Calculated properties

Compound  Symmetry  Functional  Remark  Result
NaCu2VSe4  P-42m  DFT (PBEsol)  -  elastic constant C11 59.18 GPa; elastic constant C12 12.51 GPa; elastic constant C13 6.85 GPa; elastic constant C33 31.55 GPa; elastic constant C44 -0.51 GPa
HfNbIn  I4mm  DFT (PBEsol)  doubtful: the cell is unstable against strain in DFT  elastic constant C11 120.0 GPa; elastic constant C12 188.4 GPa; elastic constant C13 100.5 GPa; elastic constant C33 172.8 GPa; elastic constant C44 89.64 GPa
PtAuGa  P63/mmc  MACE-MPA-0 (machine-learned potential)  doubtful: the cell is unstable against strain in DFT  elastic constant C11 106.5 GPa; elastic constant C12 246.2 GPa; elastic constant C13 101.1 GPa; elastic constant C33 235.6 GPa; elastic constant C44 2.63 GPa
HfTiZrSn  P4mm  PET-OMat-S (machine-learned potential)  doubtful: the cell is unstable against strain in DFT  elastic constant C11 102.9 GPa; elastic constant C12 107.9 GPa; elastic constant C13 83.35 GPa; elastic constant C33 133.9 GPa; elastic constant C44 58.41 GPa
MgPb3O4  P-43m  PBEsol+D3  doubtful: the cell is unstable against strain in DFT  elastic constant C11 89.04 GPa; elastic constant C12 75.99 GPa; elastic constant C44 -39.84 GPa
MgPd3Pt2  P-3m1  EAM (force field)  -  elastic constant C11 228.2 GPa; elastic constant C12 131.3 GPa; elastic constant C13 104.5 GPa; elastic constant C33 231.8 GPa; elastic constant C44 21.29 GPa
CuMn2SnO6  R3  PET-OMat-S (machine-learned potential)  -  elastic constant C11 230.1 GPa; elastic constant C12 147.4 GPa; elastic constant C13 101.0 GPa; elastic constant C33 198.0 GPa; elastic constant C44 -9.95 GPa
TiCu2Al2  I4/mmm  MACE-MPA-0 (machine-learned potential)  -  elastic constant C11 102.7 GPa; elastic constant C12 106.6 GPa; elastic constant C13 108.2 GPa; elastic constant C33 119.7 GPa; elastic constant C44 82.02 GPa
CsNaS  P42/mmc  PET-OMAD-S (machine-learned potential)  -  elastic constant C11 25.74 GPa; elastic constant C12 22.45 GPa; elastic constant C13 11.94 GPa; elastic constant C33 34.53 GPa; elastic constant C44 -25.48 GPa
ZrIrAuAl  F-43m  SevenNet-l3i5 (machine-learned potential)  doubtful: the cell is unstable against strain in DFT  elastic constant C11 130.6 GPa; elastic constant C12 166.8 GPa; elastic constant C44 -295.7 GPa
CsPb2F5  I4/mmm  PET-MAD-S 1.6+D3(BJ) (machine-learned potential)  -  elastic constant C11 93.29 GPa; elastic constant C12 43.97 GPa; elastic constant C13 6.51 GPa; elastic constant C33 28.60 GPa; elastic constant C44 -0.97 GPa
V6AlZn  Pm-3  DFT (PBEsol)  doubtful: the cell is unstable against strain in DFT  elastic constant C11 218.2 GPa; elastic constant C12 157.7 GPa; elastic constant C44 -408.6 GPa
KAuBr2  P63/mmc  PET-MAD-S 1.6 (machine-learned potential)  -  elastic constant C11 10.93 GPa; elastic constant C12 7.07 GPa; elastic constant C13 11.22 GPa; elastic constant C33 30.41 GPa; elastic constant C44 -0.53 GPa
MgPdCuGe  F-43m  MACE-MPA-0 (machine-learned potential)  -  elastic constant C11 94.47 GPa; elastic constant C12 96.45 GPa; elastic constant C44 25.27 GPa
LiIrTe2  P63/mmc  MACE-MPA-0+D3(BJ) (machine-learned potential)  -  elastic constant C11 106.2 GPa; elastic constant C12 60.29 GPa; elastic constant C13 48.56 GPa; elastic constant C33 91.87 GPa; elastic constant C44 -5.40 GPa
ZrMo2Se8  P-3m1  rVV10  doubtful: the cell is unstable against strain in DFT  elastic constant C11 9.65 GPa; elastic constant C12 98.01 GPa; elastic constant C13 19.08 GPa; elastic constant C33 23.98 GPa; elastic constant C44 -30.38 GPa